Computed values

- InGaZnO4 in a low-density amorphous state at 5.24 g/cm³, O atom (bonded to 1 Ga and 2 Zn; 3.16 Å from the defect) at interstitial H (charge -1; as H on metal; nearest metals In at 1.9 Å, In at 2.1 Å, Ga at 3.1 Å, Ga at 3.1 Å and Zn at 3.4 Å): DFT (r2SCAN) (remark: not checked against measurements; a learned potential made the glass; usually not the lowest form at this charge; without the cell's charged background, about 0.2 eV higher per unit of positive charge; with the core hole its sign may differ) O 1s BE shift (initial state only) vs. mean O BE of the defect-free film -0.20 eV, initial-state O 1s core-level shift (CLS) from the same atom's binding energy in the pristine structure -0.05 eV
- amorphous Al2O3 with 7.2 OH per nm², reaction C3H9OSi* + H* → C3H10OSi at a full inhibitor layer of hexamethyldisilazane (bound by SiMe3(NHSiMe3) + H* → SiC3H9* + SiC3H11N; 2.7 per nm²), 1.11 nm² cell: transition-state theory on HSE06-D3(BJ)//r2SCAN+rVV10 (remark: r2SCAN+rVV10 missed its lab check on layers' densities and losses; one patch of a glass that a learned potential made; the slab has a lower form) log10 of the net rate per site in s⁻¹ at 150 °C, ignoring competing reactions 1.9, log10 of the net rate per site in s⁻¹ at 250 °C, ignoring competing reactions 5.1, log10 of the net rate per site in s⁻¹ at 350 °C, ignoring competing reactions 7.3, log10 of the net rate per site in s⁻¹ at 450 °C, ignoring competing reactions 8.8
- the Nb adatom on Si-terminated C40 NbSi2(10-10), top atoms shifted to the lowest form found in the cut's own cell: DFT (PBEsol) (remark: not checked against measurements; its lowest form is Nb on Si's site plus Si adatom) effective formation energy E_f,eff at T = 300 °C, referenced to the stoichiometric bulk 1.34 eV
- gaseous Mo(NtBu), name: (tert-butylimido)molybdenum: ωB97M-V without VV10//ωB97X-D3(BJ) (remark: not checked against measurements; a ground state's spin is unsure) isotropic static electronic polarizability 24.5 Å^3
- bare TiN(100) surface, full inhibitor layer of 1,2-ethanedithiol (bound by ethanedithiol → C2H5S2* + ½ H2), in-plane cell area 1.78 nm², areal density of 3.4 molecules/nm²: RPBE//r2SCAN+rVV10 (remark: r2SCAN+rVV10 missed its lab check on layers' densities and losses) mean ΔE_r per molecule -0.46 eV, reaction energy of re-inserting the least stable molecule into the layer 0.03 eV
- a free-standing (001) film of 6 cation layers cut from polar orthorhombic (Pca21) HfO2, polar axis c, with 2 × (O replaced by NH) on each face per 26 Å² cell, faces named by its polarization as cut: r2SCAN+rVV10 (remark: not checked against measurements; the film left that phase as it relaxed, and what it became depends on the search) relaxation of the metal-layer spacing d_1,2 compared with the bulk crystal (first layer on the positive side of the polarization) -0.9 %, relaxation of the metal-layer spacing d_2,3 compared with the bulk crystal (first layer on the positive side of the polarization) 3.6 %, relaxation of the metal-layer spacing d_3,4 compared with the bulk crystal (first layer on the positive side of the polarization) 3.4 %, relaxation of the metal-layer spacing d_4,5 compared with the bulk crystal (first layer on the positive side of the polarization) 3.6 %, relaxation of the metal-layer spacing d_5,6 compared with the bulk crystal (first layer on the positive side of the polarization) -0.9 %
- a-HfO2 on a-SiO2, O atom (bonded to 3 Hf at 2.02 to 2.40 Å; 3.8 Å from the defect's centre; 4.3 Å into the amorphous HfO2 from the interface) at a regular Hf atom (as a self-trapping site) (charge -1; spin moment 1 μB; 2.0 Å into the amorphous HfO2 from the interface) in a stack: HSE06 ΔSCF (remark: atoms' shifts narrowly missed their lab check; one small model of the interface; the mean of any spin-split line; includes a wider rearrangement of the stack) ΔBE (O 1s, same atom, with defect minus without) -0.23 eV
- (331) twin boundary in C54 TiSi2, a shortest, c longest: DFT (r2SCAN) (remark: not checked against measurements) grain-boundary energy γ_GB 0.984 J/m², area-normalized excess volume 0.01 Å
- oxygen vacancy in an O-rich W(110)/a-Al2O3/W(110) stack (6.2 additional O per nm²), in a-Al2O3, 7.9 Å from the outermost atomic plane of the electrode at interface 2, coordinated by 3 Al, 8.8×10¹³ cm⁻²: hybrid DFT (HSE06) (remark: one site in one model; includes a wider rearrangement of the stack; a lone defect's would differ; not checked against measurements) E_form (E_F = electrode Fermi level, μ referenced to molecular O2) 5.57 eV, energy cost of moving oxygen from this site to an interstitial site deep in the electrode (negative when favourable) 6.33 eV, interface segregation energy of O from this site, nearer interface (negative if favourable) 1.68 eV
- gas-phase reaction cyclo[CH(CH3)CH2CH2CH2CH2] → cyclo[CH2CH2CH2CH2CH] + CH3: r2SCAN-D4//PBE0-D3(BJ) ΔH_298K of reaction 319.3 kJ/mol
- H3O⁺-assisted cleavage of the Si–N bond of Si(NHSiH3)2(OH)-NHSiH3 (a Si3N4 model cluster) by H3PO4 in water, 3 more waters included explicitly, 1 mol dm⁻³ etchant with its components already associated, proceeds associatively: LC-ωPBE-D3(BJ)/SMD//B3LYP-D4 (remark: this method missed its lab check) Gibbs free energy of TS3 (Si-N bond cleavage) relative to the separated reactants at 25 °C -1.3 kJ/mol, G(product complex) − G(separated reactants) at 25 °C -39.1 kJ/mol
- S at the Σ17 (410)[001] symmetric tilt grain boundary in fcc Cu, dopant on Cu site, 3.79 dopant atoms/nm²: DFT (r2SCAN) min. S-Cu interatomic distance, d_min 2.29 Å, Bader partial charge on the S solute -0.79 e, change in grain boundary normal expansion with respect to the clean boundary 0.05 Å